Computed values

- FrCrF6 (space group R-3m), spins ferromagnetic: DFT (PBEsol) (remark: doubtful: the average over energy may be far from the value at the Fermi level itself, and can even change the other way) mean density of states in a window of roughly ±0.4 eV centred on EF 0.521 states/eV per atom
- Ni2InSn3 (space group No. 115): DFT (PBEsol) mean density of states in a window of roughly ±0.4 eV centred on EF 0.360 states/eV per atom, total energy with respect to the Pn-3m-ordered phase 1.309 meV/atom
- VCo4Ga3 (space group Cmcm), at 2.5 GPa: r2SCAN meta-GGA mean density of states in a window of roughly ±0.4 eV centred on EF 0.475 states/eV per atom, spin polarization ratio near the Fermi energy 46.82 %, maximum local spin moment 0.752 Bohr magnetons
- Ta2NbWSe8 (space group No. 25): DFT-LDA mean density of states in a window of roughly ±0.4 eV centred on EF 0.597 states/eV per atom
- HfNbMo2S8 (space group No. 187): GFN1-xTB (tight binding) mean density of states in a window of roughly ±0.4 eV centred on EF 0.309 states/eV per atom
- Fe2CoNi2Ir7 (space group No. 35): DFT-LDA mean density of states in a window of roughly ±0.4 eV centred on EF 1.243 states/eV per atom, spin polarization ratio near the Fermi energy 1.30 %, maximum local spin moment 2.166 Bohr magnetons
- SnGe11 (space group C222): GFN1-xTB (tight binding) mean density of states in a window of roughly ±0.4 eV centred on EF 0.064 states/eV per atom
- ordered Ni4Zn2.5Hg0.5Ge (space group No. 65), (001) biaxial strain, ε = +0.8%: DFT (PBEsol) mean density of states in a window of roughly ±0.4 eV centred on EF 0.495 states/eV per atom, energy relative to the unstrained structure 0.204 meV/atom, mean in-plane stress σ∥ (positive = tensile) 0.751 GPa
- Ti2Ru2CoCuAl2 (space group No. 82): HSE06 hybrid DFT mean density of states in a window of roughly ±0.4 eV centred on EF 0.310 states/eV per atom
- V3MnGa2C2 (space group No. 156): optPBE-vdW mean density of states in a window of roughly ±0.4 eV centred on EF 0.610 states/eV per atom, spin polarization ratio near the Fermi energy 2.95 %, maximum local spin moment 2.321 Bohr magnetons
- YbCo2O4 (space group P2/m): DFT (PBEsol) (remark: 4f moments left out) mean density of states in a window of roughly ±0.4 eV centred on EF 0.810 states/eV per atom, maximum local spin moment 1.844 Bohr magnetons
- Sn3Hf3C4Ge2 (space group No. 156), at 1 gigapascals: DFT (PBEsol) mean density of states in a window of roughly ±0.4 eV centred on EF 0.324 states/eV per atom